Computed values

According to r2SCAN, orthorhombic Cs3SrAlSn3 [Cmc2_1] has an atomic volume of 46.0 Å³ per atom. At the r2SCAN level, Ba3Cu2Ag4Ge6 [I4/mmm] shows an atomic volume of 21.9 Å³ per atom. According to r2SCAN, LaScSe3 [Cmcm] has an atomic volume of 25.3 Å³ per atom. According to r2SCAN, GdPd2PtB [P4mm] has an atomic volume of 15.9 Å³ per atom.